monoclinic Al2NiBe2GeO8 [P21/c] was studied in r2SCAN+U, where its calculated minimum direct band gap equals 4.16 eV. Within DFT (r2SCAN), rhombohedral silver tantalate (AgTaO3) [R-3] is found to have an incompressibility of 111 GPa. Within DFT (r2SCAN), Pd2InAl [P4/mmm] is found to have an incompressibility of 146 GPa. the monoclinic AlGa2ScCa4O10 (011) surface [P21/c] was studied in DFT-PBEsol, where its surface formation energy equals 1.25 J/m^2. Within r2SCAN+rVV10, orthorhombic tin (Sn) [Cmcm] is found to have an incompressibility of 39 GPa. In experiments on Sn (β, I41/amd), the bulk modulus is 58 GPa. brannerite-type ZnV2O6 [C2/m] was studied in r2SCAN+U+rVV10, where its ΔHf equals -2.19 eV/atom. cubic PtSbAs [P213] was studied in DFT (r2SCAN), where its theoretical density equals 10.61 g cm⁻³, its energy above the lowest-energy combination of other phases equals 19 meV per atom and its cohesive energy equals 4.22 eV/atom. The (010) face of orthorhombic hafnium carbodiimide (Hf(CN2)2) [Pbcn] was studied in r2SCAN+rVV10, where its EA (semi-local DFT) equals 3.66 eV and its semilocal ionisation potential IP = E_vac − EV equals 6.99 eV. Within DFT (r2SCAN), monoclinic Nb10Ta6Ti2LiC15S6 [C2/m] is found to have a calculated E_gap of 0.00 eV. hexagonal Ga2Gd [P6/mmm] was studied in r2SCAN, by a search for non-collinear orders, where its net moment μ_net with unconstrained spin directions equals 0.00 μB per formula unit. triclinic Ta3HfIn3Ba5O18 [P1] was studied in DFT (r2SCAN), where its shear modulus equals 89 GPa and its E equals 226 GPa. Within DFT (r2SCAN), the orthorhombic NiCo3Mn2 (100) surface [Cmmm] is found to have an E_vac − EF of 4.46 eV. Within DFT (r2SCAN), orthorhombic Ag2SiSeS2 [Cmc21] is found to have a shear modulus of 15 GPa and an E of 40 GPa. Within an optimally tuned hybrid with spin-orbit coupling, tetragonal CdCsAs [P4/nmm] is found to have a calculated E_gap of 0.79 eV. Within DFT-PBEsol, monoclinic SnZnF4 [C2/c] is found to have a hydrogenic donor binding energy of 27.0 meV, a hydrogenic donor radius of 11.5 Å and a static dielectric constant for point-charge screening of 23.6. monoclinic NbTiTe4 [C2/m] was studied in r2SCAN+D4, where its exfoliation energy (E_exf) equals 18.6 meV Å⁻² and its exfoliation energy without dispersion correction equals 6.4 meV Å⁻². Within RPBE, the (010) surface of BeAl4SbAs3Te [Cm] is found to have an energy of nitrogen adsorption with the revised Perdew–Burke–Ernzerhof (RPBE) functional of 0.65 eV. Within hybrid DFT (HSE06), monoclinic Ti2Ag3NaO6 [C2/m] is found to have a ΔHf of -1.89 eV/atom. Within hybrid DFT (HSE06), alpha-Al2O3 [R-3c] is found to have a magnetization M of 0.00 Bohr magnetons per atom. 2H-MoS2 [P63/mmc] was studied in rev-vdW-DF2, where its magnetization M equals 0.00 Bohr magnetons per atom. orthorhombic Pd3ZnO6 [Cmmm] was studied in hybrid DFT (HSE06), where its calculated E_gap equals 1.09 eV. Within DFT (r2SCAN), CaTa2O6 [P42/mnm] is found to have a shear modulus of 82 GPa and an E of 215 GPa. tetragonal Sn2LiTe3 [P4/mmm] was studied in r2SCAN+rVV10, harmonic, where its r2SCAN wavenumber of the lowest Γ-point optical phonon (negative when imaginary) equals -21 cm^-1, its highest zone-centre mode frequency from r²SCAN, neglecting LO–TO splitting equals 240 cm^-1, its lowest cell-doubling phonon frequency (r2SCAN, negative if imaginary) equals -21 cm^-1, its frequency of the leading phonon instability in r²SCAN (negative, 0 if no mode is unstable) equals -21 cm^-1 and its highest frequency in the r²SCAN phonon dispersion equals 247 cm^-1. Substitutional phosphorus on the sulfur site in monoclinic GaZnLiS3 [Cm] was studied in r2SCAN+rVV10, against HSE06's band edges, where its acceptor ionisation energy (EA − EV) equals 0.76 eV, its depth of the deepest CTL from the closest band edge equals 0.76 eV, its photon energy at the acceptor emission maximum equals 2.17 eV and its classical capture barrier height in the configuration coordinate diagram equals 2.44 eV.